Calculated properties

[PET-OMat-S (machine-learned potential)] AlCoIrMg (F4̄3m), (110) face, 8.4 Å thin film: surface energy = 1.72 J/m²
[MACE-MPA-0 (machine-learned potential)] Ti3WSi8 (C222), In substituting for Si (next to 9 Si, 4 Ti and 1 W), 1 in 16: substitution energy = 1.89 eV
[DFT (r2SCAN)] Ir8Rh2Co (C2/m): net magnetic moment = 0.19 μB per atom
[DFT-LDA] ordered Sc₀.₄In₀.₆N (R3m), (112̄0) face, 7.0 Å thin film: electron affinity = 3.90 eV
[DFT (PBEsol)] Zn₄ScLa₃ (P4/mmm): density of states within about 0.4 eV of the Fermi level = 0.984 states/eV per atom
[DFT (r2SCAN)] D022 niobium trialuminide, substitutional Ca impurity at the Nb site, 1-in-9 replacement: density of states within about 0.4 eV of the Fermi level = 0.199 states/eV per atom
[BEEF-vdW] SnCo₃Nb₂, (101̄0)-oriented slab, thickness t ≈ 9 Å (ordered-cell indices), Pt substitution at the outermost Co sites: work function = 4.80 eV
[DFT (PBEsol)] ordered Cd₀.₄Hg₀.₆S₀.₆Se₀.₄ (Imm2), (010) face, 8.5 Å thin film: theoretical band gap = 0.84 eV
[DFT (PBEsol)] VMoC₂, (101̄0)-oriented slab, ≈10-Å-thick layer: lattice constant a = 2.867 Å, lattice constant b = 5.458 Å, mean distance to the nearest neighbour = 2.066 Å, height between the outermost atoms = 8.524 Å
[hybrid DFT (HSE06)] rock-salt ScP (Fm-3m), neutral P vacancy, 32-atom cell: density of states within about 0.4 eV of the Fermi level = 0.157 states/eV per atom
[SevenNet-0 (machine-learned potential)] SnCuPdPt (I4̄m2), substitutional Ag impurity at the Pt site, 1-in-8 replacement: substitution energy = 0.91 eV
[MACE-MPA-0 (machine-learned potential)] AgLaCaTe₃ (Cmcm): shear modulus (Hill average) = 14.87 GPa, Young's modulus (Hill average) = 38.62 GPa, Poisson's ratio (Hill average) = 0.299, longitudinal speed of sound in a polycrystal = 2.992 km/s, transverse speed of sound in a polycrystal = 1.603 km/s, elastic Debye temperature = 167.8 K
[PET-OMat-S (machine-learned potential)] Hf₅C₄N (Immm): volume = 12.4 Å³ per atom
[MACE-MPA-0 (machine-learned potential)] InCd₃Ir₂Sr₄ (Cm): shear modulus (Hill average) = 15.81 GPa, Young's modulus (Hill average) = 41.22 GPa, highest zone-centre vibration of the computed cell = 141.6 cm⁻¹, energy of mixing from Sr2IrCd2 and Sr2IrIn2 in the C2/m structure = -12.21 meV/atom, Poisson's ratio (Hill average) = 0.304, longitudinal speed of sound in a polycrystal = 2.881 km/s
[DFT (r2SCAN)] MgZn4Se4Te (Imm2), (010) surface, 4.1 Å film: electron affinity = 3.18 eV
[hybrid DFT (HSE06)] CdBa₂AsP (Ima2): theoretical band gap = 1.37 eV
[rev-vdW-DF2] TiTaMoAl (P4mm), (110) surface, 9.2 Å film: density of states within about 0.2 eV of the Fermi level = 0.834 states/eV per atom
[rMS-RPBEl] V4Mo3 (R-3m), (0001) surface, 6.2 Å film: density of states within about 0.2 eV of the Fermi level = 1.490 states/eV per atom
[MACE-MPA-0 (machine-learned potential)] ordered Mg₀.₂Cd₀.₂Hg₀.₆O (Cm): bulk modulus = 99 GPa
[r2SCAN+SOC] La₃N₂S (P3̄m1), (112̄0) face, 7.6 Å thin film: surface energy = 1.07 J/m²
[hybrid DFT (HSE06)] Cs2K2TeSe (Imma): formation energy = -1.15 eV per atom
[hybrid DFT (HSE06)] AlRh₂Sc₃ (P4/mmm), (110) face, 9.1 Å thin film (remark: doubtful: it includes the strain energy of another functional's geometry): surface energy = 1.60 J/m²
[r2SCAN+SOC] LaIr2Ga2 (I4/mmm), Sn substituting for Ga, 1 in 10: density of states within about 0.4 eV of the Fermi level = 0.439 states/eV per atom
[r2SCAN+D3(BJ)] NbReS4 (P-1): lattice constant a = 6.350 Å, lattice constant b = 6.560 Å, lattice constant c = 6.594 Å